1. FE Hf0.5Zr0.5O2(111) (Pca2_1) between (111)-oriented platinum plates with no voltage across them, 6 cation planes thick, ordered alloy, fcc Pt strained to fit the film, abrupt single-domain model, polarization counted from cubic fluorite, with Y in place of all the outermost cations and 1/2 O removed for each outermost cation at its top interface, polarized toward the top interface, at the interface that the polarization points toward: r2SCAN+rVV10 (remark: not checked against measurements; an electrode reconstructed; the film reconstructed here) interfacial separation (outermost film cations to first electrode plane) 2.83 Å, buckling of the first electrode layer 0.20 Å, net Bader charge on the half of the electrode adjacent to the interface -2.33 e/nm², average Bader charge per O atom in the film's outermost O layer -1.24 e, greatest out-of-plane protrusion of the film's O atoms past its interfacial cation layer 0.87 Å
2. amorphous gallium zinc oxide (2:1 Ga:Zn) with one O replaced by Cl, 3-fold O site, pre-defect distances 1.83/1.84 Å to Ga and 2.02 Å to Zn: HISS (remark: a learned potential made the glass; not checked against measurements; one site in one model; includes a lasting rearrangement of the glass) Fermi level, counted upwards from the conduction band minimum, at which the ion takes two electrons and parts into a neutral O vacancy and a distant ion (charge +1) -0.19 eV
3. monoclinic ZrO2 (P21/c), Os on Zr's site, charge +2, spin 1, about C1 symmetry, nucleus: Zr with 7 O at 2.04 to 2.27 Å, 3.46 Å from the atom with the most spin: PBEsol on HSE06 geometries (remark: not checked against measurements) C_Q(⁹¹Zr) -27.5 MHz
4. the reaction 59/6 NiAl(s) + Ni(dmap)2(g) → 13/6 Ni5Al3(s) + 2/3 Al2O3(s) + 2 AlN(s) + 4 C(s) + 6 CH4(g), dmap: 1-dimethylamino-2-propoxide: optB88-vdW//rev-vdW-DF2 (remark: this method missed its lab check, putting depositions too far uphill) reaction energy from total electronic energies -14.14 eV, free energy change of the reaction at 200 °C, 1 bar of each gas -17.61 eV, free energy change of the reaction at 300 °C, 1 bar of each gas -18.21 eV, free energy change of the reaction at 400 °C, 1 bar of each gas -18.80 eV
5. perovskite SrZrO3 with 4 Zr replaced by Hf in a supercell of 8 formula units, SG P-1, 1 SQS cell, unstressed: HSE06 on r2SCAN+rVV10 geometries (remark: not checked against measurements) calculated band-gap energy 5.55 eV
6. C on Si's site with added F near the interface of SiO2 on the polar faces of 4H-SiC, 0.8 Å into the 4H-SiC from interface 1, the Si face, (0001), of 4H-SiC against SiO2: HSE (remark: one site in one model; includes a wider rearrangement of the stack; not checked against measurements) binding energy (positive if bound) relative to interstitial F 7.3 Å into the 4H-SiC, Fermi level at the VBM of 4H-SiC 5.18 eV
7. rhombohedral LaAlO3, (V(O)–N(O)) defect complex, ground-state structure at each charge state q: HSE (remark: rough, as the host's stress is far from linear; not checked against measurements) P_min (q = -1, E_F at VBM), lowest principal value of the elastic dipole tensor P_ij (P > 0 for expansion) -4.0 eV, middle eigenvalue of the elastic dipole tensor, charge state -1, E_F at the valence band maximum (positive for lattice expansion) 3.9 eV, largest principal value of the elastic dipole tensor in charge state -1 with the Fermi level at the VBM (positive for lattice expansion) 5.6 eV
8. 3C-SiC(001) 2×1 covered by H, reaction H* + H* → H2(g) (recombinative desorption) at the two atoms of one dimer (Si-H and Si-H), 1.52 nm² supercell: r2SCAN+rVV10 (remark: not checked against measurements; other bonds change too) ΔE to the non-interacting products (reaction energy) 3.16 eV, ΔE(ads. products), pre-desorption reaction energy 3.10 eV, desorption energy of the gaseous product 0.06 eV